First-principles data

crystal, symmetry, functional, D(E) averaged from about 0.2 eV below to about 0.2 eV above EF [states/eV per atom]
Ga3Al2N2Sb3, "R3m, rhombohedral", HSE12s, 0.157